HSE06 on r²SCAN geometries predicts that an added Al atom in a-Si₄O₅N₂ (charge +3, Fermi level at mid-gap, mean over cells' lowest sites) (remark: not checked against measurements; a learned potential made the glass) has a dissolution energy with respect to a free Al atom of 0.67 eV.
PBEsol on r²SCAN geometries gives titanium incorporated on the tungsten sublattice in tungsten mononitride (WN) (space group Pm3̄m) (rich limits set by the pure elements or spontaneous vacancies, ignoring other compounds) (remark: not checked against measurements) a heat of solution of bulk titanium at the W-rich limit of -1.34 eV and a heat of solution of bulk titanium at the N-rich limit of -2.43 eV.